First-principles data

nickel impurity at the (20-21)[1-210] symmetric tilt boundary in hexagonal close-packed ruthenium (segregation site: most open Ru, boundary area per solute atom = 0.72 nm²) was studied in DFT-r2SCAN (remark: this method missed its lab check), where its ΔE_seg (bulk Ru substitutional reference, negative = exothermic segregation) equals -0.23 eV.